Computed values

Br_N in monoclinic Al7BN8 [#8] (ordered alloy, substitution at a 2a site surrounded by 1 boron and 3 aluminum atoms, on average 1.83 Å away) was studied in HSE06 hybrid DFT (remark: this charge state isn't settled), where its nearest-neighbour distance dNN of Br (neighbour: Al), charge +2 equals 2.31 Å, its Br displacement from the ideal lattice site, charge state +2 equals 0.15 Å, its nearest-neighbour distance dNN of Br (neighbour: B), charge 0 equals 2.31 Å, its Br displacement from the ideal lattice site, charge state 0 equals 0.06 Å, its nearest-neighbour distance dNN of Br (neighbour: B), charge -2 equals 1.88 Å and its Br displacement from the ideal lattice site, charge state -2 equals 1.78 Å.
Br_P in tetragonal ordered In0.5Al0.5P [#115] was studied in DD-RSH-CAM, where its nearest-neighbour distance dNN of Br (neighbour: Al), charge +2 equals 2.69 Å, its Br displacement from the ideal lattice site, charge state +2 equals 0.02 Å, its nearest-neighbour distance dNN of Br (neighbour: Al), charge 0 equals 2.46 Å and its Br displacement from the ideal lattice site, charge state 0 equals 0.94 Å.